Simulation summary

Compound; Symmetry; Case; Functional; Remark; Result; experimental value
Ta3SiC (130); Cmcm; -; r2SCAN; -; work function Φ 4.29 eV; -
Ni2TiO4 (nickel orthotitanate); Fd-3m; -; r2SCAN; the magnetic order is undecided; "largest atom-resolved magnetic moment 1.63 Bohr magnetons; saturation magnetization 0.65 T; ferromagnetic stabilization energy relative to the lowest competing magnetic order 0.0 meV per magnetic atom"; -
Cd4Te3Se; I-42m; -; G0W0 with spin-orbit coupling; -; calculated bandgap energy 1.46 eV; -
Sr7Ag3; P6_3mc; -; r2SCAN; -; "volumetric mass density 3.82 g/cc; atomisation energy per atom 2.29 eV per atom"; -
CdSnF6; R-3; -; r2SCAN; -; "volumetric mass density 4.78 g/cc; E_hull (compound itself excluded from the hull) -72 meV atom⁻¹; atomisation energy per atom 3.85 eV per atom"; -
CaTaN2; R-3m; -; r2SCAN; -; "volumetric mass density 8.61 g/cc; E_hull (compound itself excluded from the hull) 16 meV atom⁻¹; atomisation energy per atom 6.34 eV per atom; DOS at E_F 0.31 per eV per atom"; -
La3CuCl3; Pm-3m; -; r²SCAN+rVV10; -; "modulus of rigidity 23 GPa; elastic modulus (E) 60 GPa"; -
MnCoGa; I4mm; -; r2SCAN; -; enthalpy of formation -0.26 eV per atom; -
ErAsSe; Pnma; -; Boltzmann equation in r²SCAN+rVV10; "without scattering by electrons; metallic, and in good metals electrons carry most of the heat; the lattice part leaves out scattering by electrons, so may be too high"; "κ_L,max/κ_L,min at 300 K (r2SCAN, BTE) 3.09; smallest principal value of the lattice thermal conductivity tensor at 300 K from the Boltzmann transport equation with r²SCAN 2.81 W/(m·K); mean phonon thermal conductivity κ_ph at 300 K calculated using r2SCAN with van der Waals corrections 6.4 W/(m·K)"; -
LiCu2AsS4; I-42m; -; HSE06; -; "calculated smallest valence-to-conduction band separation at the same k-point 2.02 eV; volumetric mass density 3.66 g/cc; E_hull (compound itself excluded from the hull) -6 meV atom⁻¹"; -
YHf2N3; P-3m1; -; the Boltzmann equation for a metal (on r²SCAN's electron-phonon coupling, with PBEsol's spin-orbit correction); -; "electron MFP at 300 K (r²SCAN, incl. SOC correction if any) 6.9 nm; phonon-limited electrical resistivity at 300 K (r2SCAN, including any spin-orbit correction) 15.62 micro-ohm cm; electrical resistivity of a square nanowire 8 nm wide at 300 K (r2SCAN, with any SOC correction) 28.5 micro-ohm cm; r2SCAN Drude scattering time τ of electrons at 300 K, including any SOC correction 6.8 fs; maximum-to-minimum directional resistivity ratio from r2SCAN with any spin-orbit coupling correction 1.05; lowest principal value of ρ_e-ph at 300 K from r2SCAN with any correction for spin-orbit interaction 15.11 micro-ohm cm"; -
CuIn3Se5; P1; -; an optimally tuned hybrid (PBE-based); -; "tuned short-range exact-exchange mixing parameter 29.6 %; position variance ⟨r²⟩ − ⟨r⟩² of the tuning Wannier function 2.64 Å²"; -
Γ phase (Fe4Zn9); -; (110) surface; r2SCAN; -; work function Φ 4.49 eV; -
LaMg3Ga2 (20-1); C2/m; -; r2SCAN; -; surface energy per unit area 0.87 J/m²; -
Bi2TeSe5; P21/m; -; r²SCAN+D4; -; magnetic moment per atom 0.00 μB per atom; -
double perovskite strontium copper tellurate; -; start: r²SCAN; spin-polarised G0W0@r²SCAN; -; lowest empty d level relative to the conduction band minimum (G0W0 on top of r²SCAN) 0.00 eV; -
CuInSnS4; Imma; -; r²SCAN+rVV10; -; "volumetric mass density 4.91 g/cc; E_hull (compound itself excluded from the hull) -27 meV atom⁻¹; atomisation energy per atom 3.84 eV per atom"; CuInSnS4 (cubic, Fd-3m): density = 4.906 g/cm³ (calculated from X-ray cell)
Al4CON2; I-42m; -; r2SCAN; -; magnetic moment per atom 0.00 μB per atom; -
CaLaMnNbO6; Pc; -; r²SCAN+U; -; "calculated smallest valence-to-conduction band separation at the same k-point 2.45 eV; calculated band gap including spin-orbit coupling 2.43 eV"; -
ScTi4S8; R-3m; -; a learned potential, quasi-harmonic to first order, on a structure that the potential relaxed and DFT didn't; -; "α_L (directional avg., 300 K, ML potential) 12.0 10⁻⁶/K; mean linear thermal expansion coefficient from 300 to 1000 K predicted by a machine-learning potential 13.0 10⁻⁶/K; Grüneisen γ (300 K, ML potential) 1.225; MLIP-predicted isochoric thermal pressure coefficient at 300 K 2.41 MPa/K; a-axis CTE at 300 K (MLIP) 12.0 10⁻⁶/K; α_b (300 K, MLIP) 12.0 10⁻⁶/K"; -
Ag3SnTe3; R-3; -; HSE06; -; calculated bandgap energy 0.69 eV; -
As4S10 (diarsenic pentasulfide); R3c; (11-20) surface; r2SCAN; -; surface energy per unit area 0.02 J/m²; -
Cu2GaAlSe2S2; C2; -; HSE06; -; atomic volume 20.4 A^3/atom; -
Li2SnS3; Cc; -; r2SCAN; -; lattice thermal conductivity along the most conductive direction at 300 K (BTE, r2SCAN) 8.08 W/(m·K); -